Simulation summary

Formula  Space group  Case  Functional  Remark  Result
4H-silicon carbide  -  F–vacancy defect pair (FC–VSi), polytype 4H, defect charge +1, total spin 1, occupying hexagonal silicon and quasicubic carbon lattice sites, point group close to Cs  HSE06 hybrid DFT  -  net spin on all the C atoms 1.90 electrons; net spin on all the F atoms 0.00 electrons; net spin on all the Si atoms 0.10 electrons
diamond cubic Si  Fd-3m  interstitial C next to interstitial O, charge +1, spin 1/2, about Cs symmetry  PBEsol on HSE06 geometries  sensitive to the k-mesh  net spin on all the C atoms 0.21 electrons; net spin on all the O atoms 0.00 electrons; net spin on all the Si atoms 0.78 electrons